DFT results

Within r2SCAN+D3(BJ), YWN3 (Pmc21) is found to have a calculated widest gap near the Fermi level of 1.911 eV and a calculated gap between filled and empty levels of 1.911 eV.

Ho2O3 (P-3m1) was studied in PBEsol+SOC (remark: not the ground state), where its magnetic moment equals 1.55 μB/atom.

Cd1 Ge1 In1 Se4 Tl1 (I222) was studied in HSE06 hybrid DFT, where its density equals 6.098 g/cm³, its mean distance to the nearest neighbour equals 2.664 Å, its lattice constant a equals 6.760 Å, its lattice constant b equals 8.093 Å, its lattice constant c equals 8.164 Å and its mean distance from Tl to its 10 nearest neighbours equals 3.465 Å.

Within HSE06 hybrid DFT, B1 In2 Sb3 (I-4m2) is found to have a density of states within about 0.4 eV of the Fermi level of 0.057 states/eV per atom.

A film, in (100) orientation, of Ag1 Pt2 Zn2 (~7 Å thick, indexed on the ordered crystal's axes) was studied in HSE06 hybrid DFT, where its density of states within about 0.2 eV of the Fermi level equals 0.240 states/eV per atom.

W_{Ta}^0 in Al1 Ta1 W6 (P4/mmm) (vs. pure elements, 32 atoms/cell) was studied in r2SCAN meta-GGA, where its formation energy equals 0.14 eV.

Within GAM, a neutral As vacancy (7-fold site) in SrCaZn2As3 (P-1) (28-atom cell, from the pure elements) (remark: doubtful: it includes the strain energy of another functional's geometry) is found to have a formation energy of 1.96 eV.

Within HSE06 hybrid DFT, Pd4 Y1 Zn8 (C2/m) is found to have a density of states within about 0.4 eV of the Fermi level of 0.368 states/eV per atom.

SrNi4Cu8 (I4/mmm) was studied in PBEsol+DMFT, where its largest lasting moment of a d shell in the paramagnet equals 0.128 μB and its largest instantaneous moment of a d shell equals 0.963 μB.

Au2 Ba1 O8 Sr4 (I4/mmm) was studied in SevenNet-l3i5+D3(BJ) (machine-learned potential), where its volume equals 15.8 Å³/atom.

Rb2Se5 (C2/m) was studied in WC, where its transverse speed of sound in a polycrystal equals 1.597 km/s and its elastic Debye temperature equals 169.6 K.

Ba1 O4 Sr1 Tl4 (P2/m) was studied in r2SCAN+D3(BJ), where its electron effective mass equals 0.32 m_e.